Simulation summary

Formula & System & Theory & Remark & Bond length d(O-O) [Å] & Wavenumber of the highest harmonic normal mode of the defect in a frozen host [cm-1] & Mean Bader atomic charge Q_B of the specified O atoms [e] \\
\hline
interstitial molecular O2 in low-density amorphous InGaZnO4 (ρ = 5.24 g/cm³) & charge 0, as a triplet O2 molecule, with O bonded to no metal, and O bonded to no metal & r²SCAN & a learned potential made the glass & 1.207 & 1573 & -0.03 \\